BaCu2In (R-3m), (11-20) surface, 6.7 Å film by r2SCAN+SOC → electron work function 3.18 eV
Zr-Pd-Al compound Zr2PdAl3 (P63/mmc, No. 194), (10-10) surface, 4.6 Å thin film by r2SCAN meta-GGA → electron work function 3.79 eV